DFT results

Crystal, Case, Theory, Remark, Ground-state Si partial charge from intrinsic atomic orbitals [e]
SiO2/Si(111), Si atom (bonded to 3 O at 1.62 to 1.64 Å and 1 Si at 2.38 Å; 1.4 Å from the defect's centre; 3.7 Å into the amorphous SiO2 from the interface) at an O vacancy (charge 0; 5.1 Å into the amorphous SiO2 from the interface) in a stack, hybrid DFT (HSE06), one small model of the interface, 1.41
SiO2/4H-SiC (polar faces), Si atom (bonded to 3 O at 1.61 to 1.64 Å and 1 C at 1.90 Å; 2.4 Å from the defect's centre; 1.2 Å into the amorphous SiO2 from the interface at the C face (000-1) of 4H-SiC) at interstitial C (charge -1; spin moment 1 μB; 1.8 Å into the amorphous SiO2 from the interface at the C face (000-1) of 4H-SiC) in a stack, hybrid DFT (HSE06), one small model of the interface, 1.65
HfO2/SiO2 (IL)/Si(001), "Si atom (bonded to 1 H at 1.47 Å, 2 O at 1.62 to 1.63 Å and 1 Si at 2.39 Å; bonded to the added H; 0.1 Å into the amorphous SiO2 from the Si/SiO2 interface at the channel's upper face) at interstitial H (charge +1; 1.3 Å into the amorphous SiO2 from the Si/SiO2 interface at the channel's upper face) in a stack", hybrid DFT (HSE06), one small model of the interface, 1.14